Relaxed structures from a DFT study of SiH2I2 adsorbed on bare Cu(100)

They can include metastable forms and reference structures, such as a clean host or a free molecule. Learned potentials proposed many of the starting structures, and made any amorphous part.

A slab (Cu64H2I2Si), relaxed in r2SCAN+rVV10 with the first 32 atoms held:
69
Lattice="10.07 0 0 0 10.07 0 0 0 26" pbc="T T F"
Cu 1.259 1.259 5
Cu 3.776 1.259 5
Cu 6.294 1.259 5
Cu 8.811 1.259 5
Cu 1.259 3.776 5
Cu 3.776 3.776 5
Cu 6.294 3.776 5
Cu 8.811 3.776 5
Cu 1.259 6.294 5
Cu 3.776 6.294 5
Cu 6.294 6.294 5
Cu 8.811 6.294 5
Cu 1.259 8.811 5
Cu 3.776 8.811 5
Cu 6.294 8.811 5
Cu 8.811 8.811 5
Cu 0 0 6.78
Cu 2.518 0 6.78
Cu 5.035 0 6.78
Cu 7.553 0 6.78
Cu 0 2.518 6.78
Cu 2.518 2.518 6.78
Cu 5.035 2.518 6.78
Cu 7.553 2.518 6.78
Cu 0 5.035 6.78
Cu 2.518 5.035 6.78
Cu 5.035 5.035 6.78
Cu 7.553 5.035 6.78
Cu 0 7.553 6.78
Cu 2.518 7.553 6.78
Cu 5.035 7.553 6.78
Cu 7.553 7.553 6.78
Cu 1.259 1.258 8.57
Cu 3.772 1.256 8.563
Cu 6.294 1.271 8.586
Cu 8.816 1.256 8.563
Cu 1.259 3.777 8.56
Cu 3.794 3.783 8.588
Cu 6.294 3.776 8.615
Cu 8.794 3.783 8.588
Cu 1.259 6.299 8.565
Cu 3.786 6.288 8.577
Cu 6.294 6.287 8.565
Cu 8.802 6.287 8.577
Cu 1.259 8.812 8.573
Cu 3.771 8.812 8.564
Cu 6.294 8.805 8.554
Cu 8.817 8.812 8.564
Cu 2.521 0.004 10.298
Cu 10.067 0.004 10.298
Cu 0.016 2.524 10.31
Cu 2.502 2.524 10.31
Cu 0.016 5.037 10.294
Cu 2.502 5.037 10.294
Cu 2.519 7.551 10.3
Cu 5.033 7.574 10.291
Cu 7.555 7.574 10.291
Cu 10.069 7.551 10.3
Cu 5.042 10.032 10.305
Cu 7.547 10.032 10.305
Cu 4.975 2.47 10.354
Cu 7.613 2.47 10.354
Cu 5.008 5.086 10.373
Cu 7.579 5.086 10.373
H 4.636 2.593 11.954
H 7.951 2.593 11.954
Si 6.294 2.516 12.193
I 6.293 5.072 12.84
I 6.293 0.903 14.052

A slab (Cu64H2I2Si), relaxed in r2SCAN+rVV10 with the first 32 atoms held:
69
Lattice="10.07 0 0 0 10.07 0 0 0 26" pbc="T T F"
Cu 1.259 1.259 5
Cu 3.776 1.259 5
Cu 6.294 1.259 5
Cu 8.811 1.259 5
Cu 1.259 3.776 5
Cu 3.776 3.776 5
Cu 6.294 3.776 5
Cu 8.811 3.776 5
Cu 1.259 6.294 5
Cu 3.776 6.294 5
Cu 6.294 6.294 5
Cu 8.811 6.294 5
Cu 1.259 8.811 5
Cu 3.776 8.811 5
Cu 6.294 8.811 5
Cu 8.811 8.811 5
Cu 0 0 6.78
Cu 2.518 0 6.78
Cu 5.035 0 6.78
Cu 7.553 0 6.78
Cu 0 2.518 6.78
Cu 2.518 2.518 6.78
Cu 5.035 2.518 6.78
Cu 7.553 2.518 6.78
Cu 0 5.035 6.78
Cu 2.518 5.035 6.78
Cu 5.035 5.035 6.78
Cu 7.553 5.035 6.78
Cu 0 7.553 6.78
Cu 2.518 7.553 6.78
Cu 5.035 7.553 6.78
Cu 7.553 7.553 6.78
Cu 1.259 1.259 8.566
Cu 3.783 1.27 8.591
Cu 6.288 1.264 8.581
Cu 8.809 1.252 8.563
Cu 1.27 3.783 8.591
Cu 3.771 3.771 8.616
Cu 6.288 3.768 8.576
Cu 8.812 3.78 8.562
Cu 1.264 6.288 8.581
Cu 3.768 6.288 8.576
Cu 6.296 6.296 8.568
Cu 8.815 6.299 8.569
Cu 1.252 8.809 8.562
Cu 3.78 8.812 8.562
Cu 6.299 8.815 8.569
Cu 8.809 8.809 8.568
Cu 0 0 10.302
Cu 7.556 0 10.303
Cu 2.487 2.487 10.337
Cu 7.578 2.519 10.296
Cu 10.052 2.514 10.294
Cu 7.556 5.035 10.299
Cu 10.05 5.031 10.305
Cu 5.056 5.056 10.298
Cu 0 7.556 10.303
Cu 2.519 7.578 10.296
Cu 5.035 7.556 10.299
Cu 7.552 7.552 10.307
Cu 2.514 10.052 10.294
Cu 5.031 10.05 10.305
Cu 5.055 2.522 10.371
Cu 2.522 5.055 10.37
H 2.196 2.194 12.212
I 5.284 2.399 13.149
I 2.397 5.282 13.148
Si 2.882 2.881 13.379
H 2.435 2.434 14.721

A slab (Cu64H2I2Si), relaxed in r2SCAN+rVV10 with the first 32 atoms held:
69
Lattice="10.07 0 0 0 10.07 0 0 0 26" pbc="T T F"
Cu 1.259 1.259 5
Cu 3.776 1.259 5
Cu 6.294 1.259 5
Cu 8.811 1.259 5
Cu 1.259 3.776 5
Cu 3.776 3.776 5
Cu 6.294 3.776 5
Cu 8.811 3.776 5
Cu 1.259 6.294 5
Cu 3.776 6.294 5
Cu 6.294 6.294 5
Cu 8.811 6.294 5
Cu 1.259 8.811 5
Cu 3.776 8.811 5
Cu 6.294 8.811 5
Cu 8.811 8.811 5
Cu 0 0 6.78
Cu 2.518 0 6.78
Cu 5.035 0 6.78
Cu 7.553 0 6.78
Cu 0 2.518 6.78
Cu 2.518 2.518 6.78
Cu 5.035 2.518 6.78
Cu 7.553 2.518 6.78
Cu 0 5.035 6.78
Cu 2.518 5.035 6.78
Cu 5.035 5.035 6.78
Cu 7.553 5.035 6.78
Cu 0 7.553 6.78
Cu 2.518 7.553 6.78
Cu 5.035 7.553 6.78
Cu 7.553 7.553 6.78
Cu 8.795 1.22 8.601
Cu 1.256 1.257 8.594
Cu 3.778 1.295 8.564
Cu 6.313 1.278 8.589
Cu 8.776 3.741 8.562
Cu 1.26 3.78 8.556
Cu 3.757 3.793 8.582
Cu 6.255 3.76 8.601
Cu 1.26 6.295 8.583
Cu 3.776 6.294 8.562
Cu 6.292 6.291 8.594
Cu 8.815 6.295 8.556
Cu 1.259 8.811 8.562
Cu 3.808 8.843 8.559
Cu 6.33 8.813 8.564
Cu 8.828 8.792 8.582
Cu 2.556 0.019 10.283
Cu 5.048 0.013 10.333
Cu 10.059 2.511 10.287
Cu 7.546 5.024 10.287
Cu 10.021 4.986 10.272
Cu 2.569 7.604 10.279
Cu 5.054 7.591 10.283
Cu 0.056 -0.001 10.365
Cu 2.447 2.522 10.365
Cu 4.941 2.535 10.42
Cu 7.59 2.555 10.411
Cu 2.434 5.122 10.36
Cu 5.034 5.091 10.365
Cu 0.087 7.469 10.36
Cu 7.557 7.481 10.365
Cu 7.57 9.975 10.421
Si 6.302 1.267 11.841
H 7.455 2.415 12.037
I 3.576 4.012 12.411
I 9.046 8.612 12.411
H 6.1 1.069 13.307

A slab (Cu64H2I2Si), relaxed in rev-vdW-DF2 with the first 32 atoms held:
69
Lattice="10.204 0 0 0 10.204 0 0 0 26.3458" pbc="T T F"
Cu 1.276 1.276 5.066
Cu 3.826 1.276 5.066
Cu 6.378 1.276 5.066
Cu 8.928 1.276 5.066
Cu 1.276 3.826 5.066
Cu 3.826 3.826 5.066
Cu 6.378 3.826 5.066
Cu 8.928 3.826 5.066
Cu 1.276 6.378 5.066
Cu 3.826 6.378 5.066
Cu 6.378 6.378 5.066
Cu 8.928 6.378 5.066
Cu 1.276 8.928 5.066
Cu 3.826 8.928 5.066
Cu 6.378 8.928 5.066
Cu 8.928 8.928 5.066
Cu 0 0 6.87
Cu 2.551 0 6.87
Cu 5.102 0 6.87
Cu 7.653 0 6.87
Cu 0 2.551 6.87
Cu 2.551 2.551 6.87
Cu 5.102 2.551 6.87
Cu 7.653 2.551 6.87
Cu 0 5.102 6.87
Cu 2.551 5.102 6.87
Cu 5.102 5.102 6.87
Cu 7.653 5.102 6.87
Cu 0 7.653 6.87
Cu 2.551 7.653 6.87
Cu 5.102 7.653 6.87
Cu 7.653 7.653 6.87
Cu 1.274 1.279 8.674
Cu 3.834 1.258 8.698
Cu 6.372 1.267 8.686
Cu 8.929 1.283 8.672
Cu 1.274 3.827 8.679
Cu 3.827 3.827 8.67
Cu 6.383 3.827 8.675
Cu 8.929 3.827 8.684
Cu 1.274 6.374 8.674
Cu 3.834 6.395 8.698
Cu 6.372 6.386 8.686
Cu 8.929 6.37 8.672
Cu 1.29 8.929 8.698
Cu 3.825 8.929 8.726
Cu 6.371 8.929 8.674
Cu 8.923 8.929 8.662
Cu 7.674 0.002 10.423
Cu 0.003 2.547 10.433
Cu 7.652 2.55 10.435
Cu 2.557 2.567 10.444
Cu 5.104 2.565 10.429
Cu 0.003 5.106 10.433
Cu 2.557 5.086 10.444
Cu 5.104 5.088 10.429
Cu 7.652 5.104 10.435
Cu 7.674 7.651 10.422
Cu 10.165 7.659 10.434
Cu 10.165 10.198 10.434
Cu 5.155 0.027 10.498
Cu 2.507 0.06 10.484
Cu 2.507 7.594 10.484
Cu 5.155 7.627 10.498
H 2.636 0.38 12.105
H 2.636 7.274 12.105
Si 2.569 8.929 12.356
I 5.138 8.929 12.99
I 0.925 8.929 14.212

A slab (Cu64H2I2Si), relaxed in vdW-DF2 with the first 32 atoms held:
69
Lattice="10.6168 0 0 0 10.6168 0 0 0 27.4118" pbc="T T F"
Cu 1.327 1.327 5.271
Cu 3.981 1.327 5.271
Cu 6.636 1.327 5.271
Cu 9.289 1.327 5.271
Cu 1.327 3.981 5.271
Cu 3.981 3.981 5.271
Cu 6.636 3.981 5.271
Cu 9.289 3.981 5.271
Cu 1.327 6.636 5.271
Cu 3.981 6.636 5.271
Cu 6.636 6.636 5.271
Cu 9.289 6.636 5.271
Cu 1.327 9.289 5.271
Cu 3.981 9.289 5.271
Cu 6.636 9.289 5.271
Cu 9.289 9.289 5.271
Cu 0 0 7.148
Cu 2.655 0 7.148
Cu 5.308 0 7.148
Cu 7.963 0 7.148
Cu 0 2.655 7.148
Cu 2.655 2.655 7.148
Cu 5.308 2.655 7.148
Cu 7.963 2.655 7.148
Cu 0 5.308 7.148
Cu 2.655 5.308 7.148
Cu 5.308 5.308 7.148
Cu 7.963 5.308 7.148
Cu 0 7.963 7.148
Cu 2.655 7.963 7.148
Cu 5.308 7.963 7.148
Cu 7.963 7.963 7.148
Cu 1.326 1.326 9.033
Cu 3.982 1.326 9.033
Cu 6.639 1.332 9.029
Cu 9.287 1.332 9.029
Cu 1.323 3.982 9.026
Cu 3.986 3.982 9.026
Cu 6.638 3.982 9.034
Cu 9.288 3.982 9.034
Cu 1.326 6.637 9.033
Cu 3.982 6.637 9.033
Cu 6.639 6.631 9.029
Cu 9.287 6.632 9.029
Cu 6.637 9.29 9.026
Cu 9.288 9.29 9.026
Cu 1.338 9.29 9.053
Cu 3.971 9.29 9.054
Cu 5.328 0.002 10.845
Cu 10.598 0.002 10.845
Cu 2.654 2.674 10.849
Cu 2.654 5.289 10.849
Cu 5.328 7.961 10.845
Cu 10.598 7.961 10.845
Cu 2.654 0.05 10.867
Cu 7.963 0 10.854
Cu 0.001 2.654 10.853
Cu 5.308 2.654 10.853
Cu 7.963 2.654 10.857
Cu 0.001 5.309 10.853
Cu 5.308 5.309 10.853
Cu 7.963 5.309 10.857
Cu 2.654 7.914 10.867
Cu 7.963 7.963 10.854
H 2.654 8.076 12.959
H 2.654 10.505 12.958
Si 2.659 9.29 13.839
I 4.796 9.29 15.141
I 0.538 9.291 15.168

A slab (Cu64H2I2Si), relaxed in rev-vdW-DF2 with the first 32 atoms held:
69
Lattice="10.204 0 0 0 10.204 0 0 0 26.3458" pbc="T T F"
Cu 1.276 1.276 5.066
Cu 3.826 1.276 5.066
Cu 6.378 1.276 5.066
Cu 8.928 1.276 5.066
Cu 1.276 3.826 5.066
Cu 3.826 3.826 5.066
Cu 6.378 3.826 5.066
Cu 8.928 3.826 5.066
Cu 1.276 6.378 5.066
Cu 3.826 6.378 5.066
Cu 6.378 6.378 5.066
Cu 8.928 6.378 5.066
Cu 1.276 8.928 5.066
Cu 3.826 8.928 5.066
Cu 6.378 8.928 5.066
Cu 8.928 8.928 5.066
Cu 0 0 6.87
Cu 2.551 0 6.87
Cu 5.102 0 6.87
Cu 7.653 0 6.87
Cu 0 2.551 6.87
Cu 2.551 2.551 6.87
Cu 5.102 2.551 6.87
Cu 7.653 2.551 6.87
Cu 0 5.102 6.87
Cu 2.551 5.102 6.87
Cu 5.102 5.102 6.87
Cu 7.653 5.102 6.87
Cu 0 7.653 6.87
Cu 2.551 7.653 6.87
Cu 5.102 7.653 6.87
Cu 7.653 7.653 6.87
Cu 8.911 1.24 8.712
Cu 1.272 1.273 8.702
Cu 3.828 1.309 8.674
Cu 6.397 1.295 8.696
Cu 1.279 3.831 8.667
Cu 3.81 3.841 8.693
Cu 6.341 3.809 8.712
Cu 8.896 3.794 8.671
Cu 1.277 6.379 8.695
Cu 3.825 6.376 8.673
Cu 6.375 6.374 8.702
Cu 8.933 6.381 8.667
Cu 1.274 8.927 8.673
Cu 6.411 8.93 8.674
Cu 8.943 8.912 8.693
Cu 3.855 8.957 8.669
Cu 2.586 0.017 10.419
Cu 10.199 2.547 10.422
Cu 7.649 5.097 10.422
Cu 10.157 5.055 10.409
Cu 2.6 7.702 10.417
Cu 5.119 7.688 10.419
Cu 0.053 0.005 10.495
Cu 5.111 0.009 10.463
Cu 2.484 2.55 10.493
Cu 5.009 2.566 10.55
Cu 7.699 2.597 10.539
Cu 2.469 5.186 10.491
Cu 5.107 5.155 10.495
Cu 0.084 7.571 10.491
Cu 7.652 7.586 10.493
Cu 7.668 10.111 10.549
Si 6.383 1.281 11.975
H 7.535 2.432 12.18
I 3.63 4.064 12.558
I 9.166 8.733 12.558
H 6.175 1.071 13.45

A slab (Cu64H2I2Si), relaxed in vdW-DF2 with the first 32 atoms held:
69
Lattice="10.6168 0 0 0 10.6168 0 0 0 27.4118" pbc="T T F"
Cu 1.327 1.327 5.271
Cu 3.981 1.327 5.271
Cu 6.636 1.327 5.271
Cu 9.289 1.327 5.271
Cu 1.327 3.981 5.271
Cu 3.981 3.981 5.271
Cu 6.636 3.981 5.271
Cu 9.289 3.981 5.271
Cu 1.327 6.636 5.271
Cu 3.981 6.636 5.271
Cu 6.636 6.636 5.271
Cu 9.289 6.636 5.271
Cu 1.327 9.289 5.271
Cu 3.981 9.289 5.271
Cu 6.636 9.289 5.271
Cu 9.289 9.289 5.271
Cu 0 0 7.148
Cu 2.655 0 7.148
Cu 5.308 0 7.148
Cu 7.963 0 7.148
Cu 0 2.655 7.148
Cu 2.655 2.655 7.148
Cu 5.308 2.655 7.148
Cu 7.963 2.655 7.148
Cu 0 5.308 7.148
Cu 2.655 5.308 7.148
Cu 5.308 5.308 7.148
Cu 7.963 5.308 7.148
Cu 0 7.963 7.148
Cu 2.655 7.963 7.148
Cu 5.308 7.963 7.148
Cu 7.963 7.963 7.148
Cu 1.306 1.302 9.023
Cu 3.964 1.308 9.024
Cu 6.652 1.344 8.97
Cu 1.354 4.013 9.01
Cu 9.272 3.963 9.019
Cu 3.974 6.637 9.032
Cu 6.61 6.615 9.023
Cu 9.322 6.662 9.01
Cu 1.329 9.283 9.032
Cu 6.616 9.273 9.024
Cu 9.265 1.324 9.085
Cu 4.011 3.987 9.052
Cu 6.633 3.956 9.084
Cu 1.348 6.656 9.052
Cu 3.978 9.287 9.075
Cu 9.295 9.319 9.052
Cu 0.052 2.712 10.827
Cu 2.628 2.66 10.818
Cu 0 5.308 10.839
Cu 8.021 5.36 10.827
Cu 7.968 7.936 10.818
Cu 2.691 0.042 10.902
Cu 5.312 0.004 10.886
Cu 10.534 0.078 10.913
Cu 5.387 5.226 10.912
Cu 2.616 5.269 10.896
Cu 10.577 7.924 10.896
Cu 2.644 7.953 10.906
Cu 5.351 8 10.902
Cu 5.214 2.615 10.952
Cu 8.08 2.772 10.981
Cu 7.924 10.522 10.953
Si 6.645 1.337 12.428
H 7.767 2.46 12.635
I 4.256 6.463 13.085
I 1.155 9.564 13.085
H 6.399 1.09 13.879
